## La12W4O25Cl10 in #1
r²SCAN+rVV10 results
E_f: -3.3 eV/atom

## Y3Ge8 in #71
DFT (r2SCAN) results
E_f: -0.5 eV/atom